{"formula": "orthorhombic PdPtSi₂", "sg": "#31", "xc": "WC", "enthalpy of formation [eV/atom]": -0.64}
{"formula": "In2SbAlN4", "sg": "I-4", "xc": "GGA-PBE", "enthalpy of formation [eV/atom]": 0.05}
{"formula": "rutile tin(IV) oxide", "sg": "#136", "xc": "GGA-PBE", "remark": "doubtful: it includes the strain energy of another functional's geometry", "enthalpy of formation [eV/atom]": -1.42, "experiment": "formation enthalpy -580.7 kJ/mol (tetragonal, 298 K)"}
{"formula": "orthorhombic ordered Hf₀.₂Zr₀.₈N", "sg": "#71", "xc": "GGA-PBEsol", "enthalpy of formation [eV/atom]": -1.97}
{"formula": "monoclinic Al₃Cu₃Ni₂", "sg": "#12", "xc": "vdW-DF-cx", "enthalpy of formation [eV/atom]": -0.28}
{"formula": "monoclinic ordered Cd₀.₂₅Zn₀.₇₅S", "sg": "#6", "xc": "MACE-MPA-0 (machine-learned potential)", "enthalpy of formation [eV/atom]": -0.76}
{"formula": "tetragonal MgNi₂Tm₂", "sg": "#127", "xc": "GGA-PBE", "enthalpy of formation [eV/atom]": -0.41}
{"formula": "monoclinic AlAs₂Bi₂Ga₃", "sg": "#8", "xc": "GGA-PBEsol", "enthalpy of formation [eV/atom]": -0.09}
{"formula": "zincblende carborundum", "xc": "PW91", "remark": "doubtful: it includes the strain energy of another functional's geometry", "enthalpy of formation [eV/atom]": -0.28, "experiment": "formation enthalpy -65.3 kJ/mol (cubic, beta, 298.15 K)"}
{"formula": "orthorhombic AgNbO₇Se₂", "sg": "#63", "xc": "LDA", "remark": "doubtful: it includes the strain energy of another functional's geometry", "enthalpy of formation [eV/atom]": -1.54}
{"formula": "monoclinic Ge₃Pd₃PtSi", "sg": "#6", "xc": "GGA-PBEsol", "enthalpy of formation [eV/atom]": -0.54}
{"formula": "hexagonal ReSTe", "sg": "#187", "xc": "GGA-PBEsol", "remark": "doubtful: it includes the strain energy of another functional's geometry", "enthalpy of formation [eV/atom]": -0.05}